Calculated properties

Al6Zn3La2 (space group P-62m, No. 189), (10-10) surface, t_film = 20.1 Å | mBEEF (remark: doubtful: it includes the strain energy of another functional's geometry) | surface energy γ 1.27 J/m^2
MnAsS4, atomically thin sheet | HSE06 | vacuum work function 5.68 eV
Ti2GaN (space group P63/mmc), Au substituting for Ga, 1 in 8 | HSE06 | average DOS within approximately ±0.4 eV of the Fermi level 0.318 states/eV per atom
BaCu3InS4 (space group Ama2), Ge substituting for In, 1 in 4 | HSE06 (remark: doubtful: it includes the strain energy of another functional's geometry) | substitution energy 1.91 eV
Hf3Se (space group Cmcm, No. 63) | AM05 | calculated VBM–CBM gap 0.00 eV
Cu3NiSc4 (space group P4/mmm, No. 123), (110) surface, t_film = 4.5 Å | PBEsol | calculated VBM–CBM gap 0.00 eV
AgCu2SbS4 (space group I-42m) | SG4 | calculated widest band gap in the vicinity of the Fermi level 0.693 eV
CuAgSrGe2 (space group I-4m2, No. 119), neutral native Ag interstitial (Ag_i), 25-atom simulation cell | HSE06 | average DOS within approximately ±0.4 eV of the Fermi level 0.258 states/eV per atom
wadsleyite (Mg2SiO4) (space group Imma, No. 74), Ag at the Si position (Ag_Si), 1/8 substitution | rMS-RPBEl | net spin magnetisation per cell 3 μ_B | maximum spin magnetic moment on a single atom 0.755 μ_B
VNICl3, S substituting for Cl (site 3 of 3) in a sheet, 5.56% S | r2SCAN | geometric thickness (center to center of the outermost atoms) 5.787 angstrom | mean separation between the doped site and its nearest neighbour (NN) 2.141 angstrom | relative variation of the area per atom 0.037 %
Cu2GaBSe4 (space group Ama2) | r2SCAN | formation energy per atom -0.33 eV/atom
Y3PBi2 (space group P-3m1, No. 164), neutral P monovacancy (V_P), 24-atom simulation cell | PBEsol | average DOS within approximately ±0.4 eV of the Fermi level 0.357 states/eV per atom
Cu2As2ClF9 (space group P1, No. 1), intermediate defect pair | TM (remark: not the ground state; doubtful: it includes the strain energy of another functional's geometry) | pair binding energy (negative = bound) -0.478 eV
GaNi3Pt4 (space group I4/mmm, No. 139), (100) surface, t_film = 7.7 Å | PBEsol | mean nearest-neighbor separation 2.557 angstrom | z_max − z_min of the slab's atomic positions 6.034 angstrom | shortest interatomic distance 2.525 angstrom
PtMoTi3 (space group Cmcm, No. 63), (001) surface, t_film = 4.4 Å | HSE06 | average DOS within approximately ±0.2 eV of the Fermi level 0.683 states/eV per atom
ZnCdMg2Se4 (space group Cm, No. 8), (010) surface, t_film = 6.3 Å | HSE06 | mean nearest-neighbor separation 2.489 angstrom | z_max − z_min of the slab's atomic positions 4.667 angstrom | shortest interatomic distance 2.379 angstrom